Calculated properties

r2SCAN on HSE06 geometries gives V_{Al} in AlN (charge -1, spin 1, about Cs symmetry, nucleus: Al with 4 N at 1.86 to 1.90 Å, 1.89 Å from the atom with the most spin) a quadrupole coupling constant C_Q(²⁷Al) of -4.37 MHz and a local spin population from Voronoi analysis of 0.001 electrons.
r2SCAN-D4//PBE0-D3(BJ) predicts that the gas-phase reaction SiH3Me → SiH2 + CH4 has a reaction enthalpy ΔH_r at T = 298 K of 239.8 kJ mol⁻¹.